DFT (r2SCAN) gives BaSrHfZrO6 (P2/m) (at 6 GPa) an orientationally averaged effective hole mass (harmonic average) of 1.249 m₀.
DFT (PBE) predicts that anti-CdCl2-type cesium monoxide (#166) (remark: doubtful) has an orientationally averaged effective hole mass (harmonic average) of 2.298 m₀.